Simulation summary

When zinc-blende BePo in F-43m is calculated with DFT-HSE06, the minimum vertical separation between the two highest valence bands near the VBM (HSE06) is 0.00 eV.